Si-O hydrolysis step in acidic wet etching of SiO2 (modeled by the Si(OSiH3)F2-OSiH3 cluster) with aqueous H3O⁺, extra explicit waters: 2, etchant: 1 M, mechanism: associative, path: alternative to the lowest found
functional: r2SCAN-D4/SMD//B3LYP-D4
remark: this method missed its lab check; probably too high, as the hydronium must stay beside the bond
Gibbs energy barrier at 25 °C (largest rise from the reactants or any minimum reached first): 79.4 kJ/mol

ZB AsGa, O_As-Si_As complex, charge 0, Cs symmetry, atom: the defect's Si, with 4 Ga as neighbours
functional: r²SCAN
single-atom (Einstein) wavenumber (stiffest axis, with all other atoms held): 375 cm-1
single-atom (Einstein) wavenumber (middle axis, with all other atoms held): 364 cm-1
single-atom (Einstein) wavenumber (softest axis, with all other atoms held): 310 cm-1

amorphous Ga-Zn mixed oxide with a molar Ga-to-Zn ratio of 2:1, Zn atom (bonded to 4 O; 3.86 Å from the defect) at an O vacancy (charge +2; the missing O was bonded to 3 Ga; nearest metals Ga at 2.0 Å, Ga at 2.5 Å, Ga at 3.1 Å, Ga at 3.5 Å and Ga at 3.5 Å)
functional: LAK on r2SCAN geometries
remark: such values missed their lab check; a learned potential made the glass
quadrupole coupling C_Q of ⁶⁷Zn: 13.2 MHz

A-type La2O3, Sc_La defect, charge +1, spin 1/2, about Cs symmetry, nucleus: La with 7 O at 2.33 to 2.77 Å, 2.77 Å from the atom with the most spin, mean of 2 alike
functional: r2SCAN on HSE06 geometries
remark: the isotropic part lacks core polarization
isotropic ¹³⁹La hyperfine coupling a: -16.3 MHz
axial ¹³⁹La hyperfine coupling b (A∥ = a + 2b): -1.03 MHz

fourth transition state in the aqueous cleavage of the Si-N bond of Si(NH2)2-NH in the ring Si(NH2)2NH(SiH2NH)3 (a cluster model of silicon nitride) by water, 3 further explicit waters, in pure water, associative path; at this point: Si-N breaks
functional: ωB97M-V/SMD//B3LYP-D4
Si-N Wiberg bond order (bond to the leaving group): 0.18
intrinsic atomic orbital charge on the central Si: 1.74 e
intrinsic atomic orbital charge on the leaving N: -0.98 e

surface reaction AlBrI3* → AlI3* + Br* on aluminum-terminated D023-ZrAl3(110)
functional: optB88-vdW//rev-vdW-DF2
remark: this method puts whole depositions too far uphill
reaction energy (each species adsorbed separately): -1.07 eV

clean Cu(111) surface, band of the bend of CH bonded to two C (mixed with the C-C stretch of CH bonded to two C; bend of CH bonded to two C and Cu; the 4th highest in wavenumber of 8 such; one mode per cell) at the reacting site after the step aniline → NHPh* + H* (aniline dissociates at a bond to H), A_cell = 0.9 nm²
functional: rev-vdW-DF2
remark: not checked against measurements; the product may have lower forms
infrared intensity (per cell, field normal to the surface): 0.0 km/mol

dissociation of adsorbed CH2NH into CHNH* and H* on Al-terminated NiAl(100)
functional: harmonic transition-state theory on RPBE//rev-vdW-DF2
log10 of the forward rate constant in s⁻¹ (200 °C): 6.4
log10 of the forward rate constant in s⁻¹ (300 °C): 7.6
log10 of the forward rate constant in s⁻¹ (400 °C): 8.5
log10 of the backward rate constant in s⁻¹ (300 °C, per site at unit coverages): 4.9
log10 of the reaction probability per collision from the gas (300 °C): 0.0

rhombohedral perovskite AlLaO3, Ti_Al defect, charge-state-specific ground-state geometry
functional: DD-r2SCAN
remark: rough, as the host's stress is far from linear; the supercell may bias an open shell's anisotropy; not checked against measurements
slope of the formation energy with tensile biaxial strain in the (001) plane (charge 0): -215 meV/%
slope of the formation energy with tensile strain under uniaxial stress along [100] (charge 0, minimum over orientations): -53 meV/%
slope of the formation energy with tensile strain under uniaxial stress along [100] (charge 0, maximum over orientations): -49 meV/%

manganese at the coincidence-lattice interface between the (0001) face of Ru and the (001) face of TiN, 1.01 nm² of interface per solute atom, surface cell ratio 16:11, relative rotation 4.3°, residual TiN strain 3.1% / -0.2%
functional: r²SCAN
remark: this method missed its lab check; an idealized interface, with no sites tried inside the TiN
Rice-Wang change in the work of separation per solute atom (negative if embrittling) (solute on the TiN fracture surface): 2.33 eV
change in the work of separation per area (solute on the TiN fracture surface): 0.37 J/m²

NV2 (space group P-31m), Bi_N defect, lowest-energy inequivalent site, rich limits bounded by the elemental phases or spontaneous vacancy formation, competing compounds not considered
functional: RPBE on r2SCAN geometries
remark: not checked against measurements
solution energy (V-rich, Bi from bulk Bi): 7.57 eV
solution energy (N-rich, Bi from bulk Bi): 10.12 eV

surface-hydroxylated m-ZrO2(-111) (4.5 OH_br/nm²), surface O atom (bonded to H and Zr; accepting an H bond from O; 0.3 Å above the adsorbate-free surface's top heavy atom) beside intact adsorbed CO2, coverage = 0.75/nm2
functional: r2SCAN ΔSCF on r2SCAN+rVV10 geometries
remark: its lab check passed, but had no case like this; a bond of the surface opens
core-level O 1s binding energy (from the vacuum level of the adsorbate-free surface, calibrated to one measured line): 535.54 eV
core-level O 1s binding-energy shift (relative to the substrate's own line): 0.88 eV
initial-state part of the O 1s shift (relative to the substrate's own line): -0.23 eV
final-state (screening) part of the O 1s shift (relative to the substrate's own line): 1.11 eV

(101) face of α-cristobalite (SiO2) bearing 4.9 single silanols (≡Si–OH) per square nanometre, reaction Mg-O-H* + SiMe3(NMe2) → Mg-O-SiMe3* + HNMe2 (next cycle's ligand exchange; following O-H* + MgCp2 → O-Mg(C5H5)* + CpH and then O-Mg(C5H5)* + H2O → O-Mg(OH)* + CpH; the grafted Mg is bonded to two O and one OH of the surface), lateral cell size 1.63 nm²
functional: rev-vdW-DF2//r2SCAN+rVV10
remark: not checked against measurements; the reference surface relaxed to a lower form; the starting fragment isn't quite the equation's
adsorption energy before reaction (negative if bound): -1.00 eV

gas-phase ligand exchange NiH(tmeda)Cl + BH3 → NiH2(tmeda) + BH2Cl, tmeda: tetramethylethylenediamine
functional: r2SCAN-D4//ωB97X-D3(BJ)
remark: not checked against measurements; the saddle lies below the separated products; a ground state's spin is unsure
activation enthalpy at 298 K (from separated reactants, singlet path): -25.4 kJ/mol

amorphous In-Ga-Zn oxide (In:Ga:Zn = 2:1:2), O atom (bonded to 2 In and 1 Ga; 3.63 Å from the defect) at an O vacancy holding one H (charge -1; as H on metal; the missing O was bonded to 1 In, 1 Ga and 1 Zn; nearest metals Ga at 1.8 Å, Zn at 1.9 Å, Zn at 2.5 Å, In at 2.7 Å and Ga at 3.6 Å)
functional: r²SCAN
remark: not checked against measurements; a learned potential made the glass; it may ionize in a larger cell; metals trap two of the electrons, and in HSE06 such forms are almost never as stable as charge +1; without the cell's charged background, about 0.2 eV higher per unit of positive charge; with the core hole its sign may differ
initial-state O 1s binding-energy shift (relative to its element's mean in the defect-free film): 0.35 eV
initial-state O 1s binding-energy shift (relative to the same atom without the defect): -0.06 eV

Li/P co-substituted AlN in the layered hexagonal phase, kept flat, with cation-site fractions of 8.33% and 8.33%, respectively, no applied stress, one SQS realization with cell contents Al40Li4P4N48
functional: LDA
remark: not checked against measurements
lattice constant a: 3.272 Å
lattice constant c: 4.076 Å